Calculated properties

La3As2Te (space group #12), spin-orbit: if heavy / the Boltzmann equation for a metal (r2SCAN, scaled by Ziman's formula, with PBEsol's spin-orbit correction) / phonon-limited electrical resistivity at 77 K from the Ziman formula: 4.57 uOhm cm
YZrPt6 intermetallic (space group #123) / the Boltzmann equation for a metal (r2SCAN, scaled by Ziman's formula, with PBEsol's spin-orbit correction) / phonon-limited electrical resistivity at 77 K from the Ziman formula: 3.23 uOhm cm
scandium hafnium nitride (ScHf4N4) (space group #87) / the Boltzmann equation for a metal (r2SCAN, scaled by Ziman's formula, with PBEsol's spin-orbit correction) / phonon-limited electrical resistivity at 77 K from the Ziman formula: 3.48 uOhm cm
HfGeSe (space group #129) / the Boltzmann equation for a metal (r2SCAN, scaled by Ziman's formula, with PBEsol's spin-orbit correction) / phonon-limited electrical resistivity at 77 K from the Ziman formula: 3.69 uOhm cm
Sc4GeTe3 (space group #65) / the Boltzmann equation for a metal (r2SCAN, scaled by Ziman's formula, with PBEsol's spin-orbit correction) / phonon-limited electrical resistivity at 77 K from the Ziman formula: 5.31 uOhm cm
scandium platinum germanide (ScPtGe) (space group #62) / the Boltzmann equation for a metal (r2SCAN, scaled by Ziman's formula, with PBEsol's spin-orbit correction) / phonon-limited electrical resistivity at 77 K from the Ziman formula: 6.81 uOhm cm
tantalum antimonide (Ta3Sb) (space group #223) / the Boltzmann equation for a metal (r2SCAN, scaled by Ziman's formula, with PBEsol's spin-orbit correction) / phonon-limited electrical resistivity at 77 K from the Ziman formula: 17.23 uOhm cm